When Na migration by the vacancy mechanism in Ti (space group P63/mmc) (on Ti's site, paired with a vacancy of Ti) is calculated with DFT (r2SCAN) (remark: a structure wasn't relaxed in its final electronic state), the μ(Na) in the lowest-energy state is 0.03 Bohr magnetons, the ΔV_rel (ground state) is 0.7 Å^3 and the d_min(Na-Ti) in the lowest-energy configuration is 2.85 Å.